Calculated properties

hexagonal Sr2Sn3O8 (strontium tin oxide) in P6_3mc, hexagonal by DFT-r2SCAN => magnetization M 0.00 μB per atom